Computed values

With r2SCAN, we obtain for Mn<sub>2</sub>VAl [P4/mmm, no. 123] a magnetic moment of 1.05 μB/atom. Experiment gives Mn2VAl (L2_1, Fm-3m) a saturation moment per atom of 0.455 μB. Calculations on W<sub>5</sub>Mo [C2/m, no. 12] with r2SCAN yield a states at the Fermi level per eV per atom of its element (W 5d) of 0.32 and a states at the Fermi level per eV per atom of its element (Mo 4d) of 0.38. Calculations on La<sub>3</sub>Ni<sub>2</sub>PtSn<sub>3</sub> [P-62m, no. 189] with r2SCAN yield an absorption of a small sphere in water (400 to 700 nm) of 12 μm²/μm³ and an absorption of a small sphere in water (700 to 1350 nm) of 3.3 μm²/μm³. With r2SCAN+rVV10, we obtain for Ba<sub>2</sub>Sb<sub>2</sub>As [Immm, no. 71] a volume of 33.6 Å³/atom.